Q: What does RPA@PBEsol on r2SCAN+rVV10 geometries give for AbC BaC-stacked HfSSe on ZrS2, with HfSSe ordered Se-Hf-S from the bottom (atomic planes listed from the bottom, A/B/C for anions, layers strained to share one in-plane unit cell) (remark: not checked against measurements; sensitive to the layer spacing, which this method didn't relax)?
A: The total energy relative to the AbC AcB stacking is 10.33 meV per unit cell.

Q: What does HSE06 (partly with r2SCAN force constants) + T-matrix and Boltzmann transport give for Mg at an interstitial site (Mg_i) in rhombohedral ZnInGaO4 (indium gallium zinc oxide) in R3m (ordered model, q = +2, n_def = 1×10²⁰ cm⁻³, T = 300 K, BTE-RTA without phonon-carrier scattering) (remark: the same calculation in r2SCAN missed its lab check on dopants that give free carriers; the defect's scattering is probably a little low; the real, disordered material conducts heat much less well)?
A: The phonon MFP Λ at κ_cum/κL = 50% is 250 nm.

Task: estimate the r2SCAN+rVV10 result for tetragonal (P4mm) PbTiO3(001) sandwiched between short-circuited Ag(001) electrodes (film of 16 cation layers, bottom termination TiO2, top termination PbO, face-centred cubic Ag electrodes matched to the film lattice, ideal abrupt interfaces, single-domain, P directed away from the bottom interface, planes numbered from the bottom interface) (remark: not checked against measurements; the electrode is strained by up to 5.0%).
Answer: out-of-plane polar shift between the cation and anion sublattices at cation layer 13 0.28 Å, out-of-plane polar shift between the cation and anion sublattices at cation layer 14 0.37 Å, out-of-plane polar shift between the cation and anion sublattices at cation layer 15 0.28 Å and out-of-plane polar shift between the cation and anion sublattices at cation layer 16 0.38 Å

Task: estimate the r2SCAN+rVV10//rev-vdW-DF2 result for H2 adsorbed on Ru/Si-terminated CsCl-type RuSi(110) precovered with 14.4 H per nm² (0.97 nm² cell) (remark: the same calculation in rev-vdW-DF2 missed its lab check on clean surfaces).
Answer: surface binding energy of the adsorbate, Eb (negative if bound) -0.05 eV

Q: What does hybrid DFT (HSE06) give for an O vacancy with added NH near the interface of SiO2 on the polar faces of 4H-SiC (0.9 Å into the a-SiO2 from interface 1, (0001) Si face of 4H-SiC in contact with SiO2) (remark: one site in one model; not checked against measurements)?
A: The dissociation energy into the defect plus a free NH radical (positive if bound), charge 0 conserved is 6.08 eV, the binding energy (positive if bound) relative to a free NH radical (Fermi level at the VBM of 4H-SiC) is 5.38 eV, the binding energy (positive if bound) relative to a free NH radical (Fermi level at mid-gap of 4H-SiC) is 6.08 eV and the binding energy (positive if bound) relative to a free NH radical (Fermi level at the CBM of 4H-SiC) is 6.08 eV.

Q: What does LAK on r2SCAN geometries give for an O atom (neighbours Ga at 1.77 Å (which has 3 O), Zn at 1.98 Å (4 O), Zn at 2.04 Å (4 O); 3.35 Å from the defect) at an O vacancy (charge +2; the missing O was bonded to 1 Ga and 2 Zn; nearest metals Zn at 1.7 Å, Ga at 2.6 Å, Zn at 3.1 Å, Zn at 3.2 Å and Ga at 3.3 Å) in non-crystalline Ga-Zn oxide of metal composition Ga:Zn = 1:2 (remark: such values missed their lab check; a learned potential made the glass)?
A: The ¹⁷O C_Q is 5.56 MHz and the EFG tensor asymmetry is 0.29.

Q: What does HSE06 on r2SCAN geometries give for an O atom (bonded to 2 In and 1 Ga; 3.37 Å from the defect) at an O vacancy with one H 3.9 Å away (charge -1; as H on metal; the missing O was bonded to 2 Ga and 1 Zn; the metals nearest to the vacant site are Ga at 1.3 Å, Ga at 2.1 Å, In at 2.1 Å, Ga at 3.3 Å and Ga at 3.4 Å) in amorphous In-Ga-Zn oxide (In:Ga:Zn = 1:2:1) (remark: such values missed their lab check; a learned potential made the glass; metals trap two of the electrons, and in HSE06 such forms are almost never as stable as charge +1)?
A: The ¹⁷O C_Q is 5.25 MHz.

Task: estimate the ωB97X-D3(BJ) (ωB97X-V for some structures) result for the gas-phase silylation Ni(tmeda)Cl2 + SiH2Cl2 → Ni(SiHCl2)(tmeda)Cl + HCl (tmeda: tetramethylethylenediamine).
Answer: entropy of activation at 298 K and 1 bar relative to the separated reactants on the triplet path -177.9 J/(mol K) and ΔE_ZPE (triplet TS minus separated reactants) -7.6 kJ/mol